According to r²SCAN, Au substituting for Pt (6-fold site) in Ba3Pt7Ga2 [C2/m] (1 in 21) has a substitution energy of 0.23 eV.

At the r²SCAN level, a magnesium-on-tantalum substitution in cubic TaCr₂ [No. 227] (1 of 8 replaced) shows a substitution energy of 1.40 eV.

At the r²SCAN level, a germanium-on-nickel substitution (next to 8 Fe and 4 Mn) in tetragonal Mn₃Fe₆PdNi₂ [No. 99] (1 of 8 replaced) shows a substitution energy of -0.53 eV.

At the PET-OMat-S (machine-learned potential) level, an antimony-on-arsenic substitution (site 5 of 6) in triclinic Ga₅BAs₆ [No. 1] (1 of 24 replaced) shows a substitution energy of -0.01 eV.

According to r²SCAN, a lead-on-germanium substitution in tetragonal MoGe₂ (1 of 18 replaced) has a substitution energy of 2.03 eV.

At the MACE-MPA-0 (machine-learned potential) level, a hafnium-on-gallium substitution (2-fold site) in tetragonal FeGa₃ [No. 136] (1 of 24 replaced) shows a substitution energy of 0.32 eV.

According to GGA-PBEsol, a potassium-on-barium substitution in rhombohedral BaCaPtAl [No. 160] (1 of 7 replaced) has a substitution energy of 0.69 eV.

According to r²SCAN, a platinum-on-palladium substitution (site 1 of 4) in tetragonal Fe₂CoPd₉ [No. 123] (1 of 36 replaced) has a substitution energy of -0.18 eV.

According to MACE-MPA-0 (machine-learned potential), a zinc-on-gallium substitution in tetragonal SrIn₆Ga₂ [No. 123] (1 of 8 replaced) has a substitution energy of 0.06 eV.

At the optB86b-vdW level, a magnesium-on-indium substitution in hexagonal Ni₃InSn₂ [No. 191] (1 of 6 replaced) (remark: doubtful: it includes the strain energy of another functional's geometry) shows a substitution energy of -0.06 eV.

According to r²SCAN, a rhodium-on-platinum substitution (4-fold site) in orthorhombic La₂CoPt₃Ge₄ [No. 21] (1 of 9 replaced) (remark: doubtful) has a substitution energy of 0.30 eV.

At the BEEF-vdW level, a gold-on-antimony substitution in rhombohedral Sb₂Se₂Te [No. 166] (1 of 26 replaced) shows a substitution energy of 1.22 eV.

According to DFT-LDA, Br substituting for Te (site 8 of 8) in TiHf2NbTe8 [P1] (1 in 16) (remark: doubtful: it includes the strain energy of another functional's geometry) has a substitution energy of -0.86 eV.

According to HSE, Ga substituting for Zn (site 3 of 3) in MgZn3O4 [Cc] (1 in 12) (remark: doubtful: it includes the strain energy of another functional's geometry) has a substitution energy of 0.37 eV.

At the HSE level, an indium-on-silicon substitution in tetragonal Zr₂Si₂TeSe [No. 99] (1 of 8 replaced) shows a substitution energy of 1.46 eV.

According to r²SCAN, a chromium-on-copper substitution in L10 AuCu [No. 123] (1 of 16 replaced) has a substitution energy of 0.17 eV.